Calculated properties

According to r2SCAN, Ba₅CAs₂ (P1) has a formation energy from the elements of -0.8 eV per atom.